compacted SiO2 glass, one He atom, at one supercell's bottleneck, ringed by 8 Si and 8 O atoms and centred 1.93 Å from the nearest atom of the empty host, with a closest He–O contact of 2.23 Å
functional: transition-state theory on r²SCAN+rVV10
remark: not checked against measurements; the glass is a bond-switching model; uncertain by an order of magnitude or more; a real film may be far more permeable
log10 of the permeability in mol/(m s Pa) (that cell's, dilute gas, 25 °C): -21.6
log10 of the permeability in mol/(m s Pa) (that cell's, dilute gas, 200 °C): -18.5
log10 of the permeability in mol/(m s Pa) (that cell's, dilute gas, 400 °C): -16.9
log10 of the permeability in mol/(m s Pa) (that cell's, dilute gas, 900 °C): -15.2